Calculated properties

cubic Li3NbO4(100)/cubic CoAl2O4(100) heterojunction; r2SCAN+rVV10 with HSE06 band edges; Ev(Li3NbO4) - Ev(CoAl2O4) 0.790 eV; Ec(Li3NbO4) - Ec(CoAl2O4) 1.18 eV